First-principles data

## Sc₄In₃N₇ (space group Immm, no. 71), neutral missing scandium atom (site 1 of 2), 28-atom cell
r2SCAN results
average displacement of first-nearest-neighbor atoms away from the defect site: 0.151 Å
largest atomic shift in the host crystal: 0.160 Å

## Sr₃Ca₃As₄P₂ (space group P6̄2m, no. 189), phosphorus-site tin, 1 in 6
r2SCAN results
remark: doubtful
cell spin magnetic moment: 0.500 μ_B
maximum atom-resolved spin moment: 0.089 μ_B

## Ag5Cu4 (space group I4/mmm), (101) surface, 11.3 Å film
LDA results
remark: doubtful: it includes the strain energy of another functional's geometry
surface energy: 1.48 J m-2

## SrBa₂PbTe₄ (space group P2/m, no. 10)
LDA results
orientationally averaged effective hole mass (harmonic average): 0.533 m0

## Hf₆CN₂ (space group P3̄1m, no. 162), neutral missing nitrogen atom, 27-atom cell, from the pure elements
optB88-vdW results
remark: doubtful: it includes the strain energy of another functional's geometry
formation energy E_f: 4.53 eV

## La₄Fe₂AlGaC₂ (space group I4/mmm, no. 139)
PBEsol+DMFT results
largest paramagnetic-state d-shell local moment at long times: 0.973 μ_B
maximum equal-time d-shell moment: 2.033 μ_B
effective mass enhancement: 1.950

## K₂NaScF₆, slab model of the (100) surface, about 12 Å thick, with Br for the outermost F
HSE06 results
E_vac − E_CBM: 2.88 eV

## TiFeAl₂ (space group F4̄3m, no. 216)
PBEsol+DMFT results
largest paramagnetic-state d-shell local moment at long times: 0.000 μ_B
maximum equal-time d-shell moment: 1.729 μ_B

## Au₄CuGa(010) surface (space group Cmmm, no. 65), 5.4 Å film
r2SCAN results
density of states within about 0.2 eV of the Fermi energy: 0.328 states/eV per atom

## Mg₃SiGe (space group Pmc2₁, no. 26)
LAK results
density of states within about 0.4 eV of the Fermi energy: 0.258 states/eV per atom

## MnCu₄S₅(100) surface (space group I4̄, no. 82), 8.1 Å film
PBEsol+DMFT results
largest paramagnetic-state d-shell local moment at long times: 1.065 μ_B
maximum equal-time d-shell moment: 2.175 μ_B
effective mass enhancement: 1.936

## ordered PbS₀.₂Te₀.₈ (space group R3̄m, no. 166)
HSEsol results
theoretical band gap Eg: 0.95 eV

## CaRuCoSi₂(100) surface (space group I4̄m2, no. 119), 8.0 Å film
PBEsol results
surface energy: 2.08 J m-2

## Ba₄Cu₂Au (space group C2/m, no. 12)
PBEsol results
B0: 20 GPa

## Cs₃RbNa₂As₂ (space group P3m1, no. 156)
PBEsol results
orientationally averaged effective hole mass (harmonic average): 2.286 m0
Hill-averaged shear modulus GH: 7.41 GPa
VRH Young's modulus: 18.49 GPa
elastic stiffness constant C11: 27.58 GPa
elastic stiffness constant C12: 10.49 GPa

## Ba₃Fe₂O₅Te (space group P4/mmm, no. 123), oxygen-site phosphorus (site 2 of 2), 1 in 15
r²SCAN+rVV10 results
remark: not the ground state; doubtful: the cells may differ in a second way, such as a distortion that only some of them made, so their differences needn't come from the stated change
density of states within about 0.4 eV of the Fermi energy: 0.229 states/eV per atom
spin polarization around the Fermi energy: -40.75 %

## PdAu₂In (space group I4̄m2, no. 119), neutral missing indium atom, 32-atom cell
HSE06 results
density of states within about 0.4 eV of the Fermi energy: 0.276 states/eV per atom

## Hf3AlN (space group Cmcm), Ca substituting for Hf (14-fold site), 8.33% Ca
PBEsol results
density of states within about 0.4 eV of the Fermi energy: 0.526 states/eV per atom

## Mg₄Sc₅Ni (space group P4/mmm, no. 123)
SevenNet-0 (machine-learned potential) results
remark: doubtful: it relaxed to a cell whose proportions differ from the given one's by over 8%
B0: 55 GPa

## BaMg2Si2 (space group I4/mmm), Y substituting for Ba, 1 in 5
r²SCAN+SOC results
substitutional energy: 0.65 eV

## Pd₄Ag₅ (space group I4/mmm, no. 139)
EAM (force field) results
B0: 138 GPa

## Y₈As₄PSe₃ (space group R3̄m, no. 166), neutral missing selenium atom, 32-atom cell, from the pure elements
SevenNet-0 (machine-learned potential) results
formation energy E_f: 4.28 eV

## C49 hafnium disilicide
r2SCAN results
density of states within about 0.4 eV of the Fermi energy: 0.244 states/eV per atom

## ordered InP₀.₆Sb₀.₄ (space group C2, no. 5), neutral missing indium atom (site 3 of 3), 40-atom cell, from the pure elements
PET-OMat-S+D3(BJ) (machine-learned potential) results
formation energy E_f: 2.94 eV

## YPt₅Pd₂ (space group Pbam, no. 55), palladium-site gold, 1 in 8
mBEEF results
remark: doubtful: it includes the strain energy of another functional's geometry
substitutional energy: 0.25 eV

## HfTi₂N(100) surface (space group Cmmm, no. 65), 11.4 Å film
r²SCAN+SOC results
surface energy: 2.06 J m-2

## KLiS, (100) film, about 13 Å thick, with Cs for the outermost K
PBEsol results
E_vac − E_CBM: 1.16 eV

## Mg₂Al₂Se₃Te₂ (space group P3̄m1, no. 164), 2D form, 1 layer
r²SCAN+D3(BJ) results
E_vac − E_CBM: 2.87 eV

## Pd₂NiGe₄(112̄0) surface (space group R3̄m, no. 166), 5.8 Å film
PET-OMat-S (machine-learned potential) results
surface energy: 0.80 J m-2

## Sc₂Ti₂Sn₂O(100) surface (space group I4/mmm, no. 139), 8.2 Å film
HSE06 results
electron work function: 3.63 eV

## CrMnSb₂O₈ (space group Cmmm, no. 65)
r2SCAN results
remark: not the ground state
a-axis lattice constant: 6.418 Å
lattice parameter b: 6.756 Å
c lattice constant: 6.091 Å
crystal density: 6.016 g/cm³
mean nearest-neighbor separation: 1.972 Å
minimum atomic pair distance r_min: 1.952 Å

## Ti₅In(010) surface (space group Amm2, no. 38), 5.9 Å film
PBEsol results
remark: doubtful: the cells may differ in a second way, such as a distortion that only some of them made, so their differences needn't come from the stated change
electron work function: 3.89 eV